Calculated properties

compound & symmetry & method & result \\
\hline
In$_{4}$AgCuSb$_{2}$Se$_{4}$ & C222, No. 21 & PET-MAD-S 1.6 (machine-learned potential) & shear modulus (Hill average) 16.69 GPa; Young's modulus (Hill average) 44.89 GPa; highest zone-centre vibration of the computed cell 198.1 cm⁻¹; Poisson's ratio (Hill average) 0.345; longitudinal speed of sound in a polycrystal 3.522 km/s; transverse speed of sound in a polycrystal 1.713 km/s \\
Ni$_{3}$Co$_{3}$FeHf$_{2}$ & P1, No. 1 & MACE-MPA-0 (machine-learned potential) & shear modulus (Hill average) 66.53 GPa; Young's modulus (Hill average) 177.0 GPa; highest zone-centre vibration of the computed cell 320.9 cm⁻¹; energy of mixing from Hf2FeCo6 and Hf2FeNi6 in the C2/m structure 17.49 meV/atom; Poisson's ratio (Hill average) 0.331; longitudinal speed of sound in a polycrystal 4.927 km/s \\
Ni$_{2}$Co$_{3}$Fe$_{2}$ & R3m, No. 160 & EAM (force field) & shear modulus (Hill average) 55.48 GPa; Young's modulus (Hill average) 149.0 GPa; elastic constant C11 274.9 GPa; elastic constant C12 117.0 GPa; elastic constant C13 85.53 GPa; elastic constant C33 297.9 GPa \\
NiCaCN & P4/nmm, No. 129 & MACE-MPA-0 (machine-learned potential) & shear modulus (Hill average) 66.01 GPa; Young's modulus (Hill average) 169.0 GPa; elastic constant C11 179.3 GPa; elastic constant C12 120.6 GPa; elastic constant C13 84.86 GPa; elastic constant C33 212.6 GPa \\